{"compound": "Ta₂VB₄", "space_group": "Immm, No. 71", "system": "(110) surface", "method": "DFT-r2SCAN", "surface energy [J/m²]": 3.02}
{"compound": "VS2I2", "space_group": "P-1", "system": "(100) surface", "method": "r2SCAN+D4", "surface energy [J/m²]": 0.19}